{"compound": "unsupported ultrathin film of rutile-phase TiO2 (P42/mnm) consisting of 10 cation planes parallel to (001)", "system": "2×2 cell, with 4 × (O replaced by 2 F) on each face per 84 Å² cell", "method": "one-shot HSE06 on r2SCAN+rVV10 orbitals and geometries", "remark": "not checked against measurements; one-shot gaps come out too wide in this compound; the k-mesh can miss a band edge", "bulk-referenced electron affinity (average of the two surfaces) [eV]": 5.50}
{"compound": "freestanding (010)-oriented Hf0.5Zr0.5O2 thin film 2 cation layers thick, cut from the ferroelectric orthorhombic Pca2_1 phase", "system": "polar axis c, Hf and Zr in alternate planes, bare", "method": "r2SCAN+rVV10", "remark": "not checked against measurements; it may have no barrier to the lower form; only metastable; the k-mesh can miss a band edge", "bulk-referenced electron affinity (average of the two surfaces) [eV]": 2.69}